Calculated properties

| crystal | system | functional | H 1s contribution to the orbital from which the electron is removed in vertical ionisation [%] | Sc 3d contribution to the orbital from which the electron is removed in vertical ionisation [%] | C 2p contribution to the orbital from which the electron is removed in vertical ionisation [%] | Sc 4s contribution to the orbital from which the electron is removed in vertical ionisation [%] | share of the vertical-ionization hole orbital not accounted for by the isolated atoms' occupied shells [%] | hole-orbital RMS radius (vertical ionisation) [Å] |
|---|---|---|---|---|---|---|---|---|
| gaseous ScCp2H | name: bis(cyclopentadienyl)hydridoscandium | ωB97M-V//ωB97X-D3(BJ) | 55 | 24 | 9 | 8 | 4 | 1.6 |